{"formula": "La-doped wurtzite GaN with La on 8.33% of cation sites", "case": "(0001) film under +1% biaxial strain, one quasirandom Ga44La4N48 supercell, lowest of the unconstrained polarization-reversal paths found, 48 f.u. reversed", "xc": "DFT-r2SCAN", "remark": "not checked against measurements", "switching barrier [meV per formula unit]": 81.1}
{"formula": "Nb/N co-substituted polar orthorhombic HfO2, Nb at 6.25% of the cation sublattice and N at 3.12% of the anion sublattice", "case": "fully relaxed, one Hf30Nb2O62N2 SQS, lowest unconstrained polarization switching pathway found for 32 f.u.", "xc": "HSE06 on r2SCAN+rVV10 geometries", "remark": "not checked against measurements", "switching barrier [meV per formula unit]": 72.6}